Calculated properties

Calculations on the (100) face of ordered Sn₀.₂₅Si₀.₇₅ (#31) (hydrogen-terminated film, 8.1 Å thick) with DFT-r2SCAN yield an ionisation energy of 4.83 eV.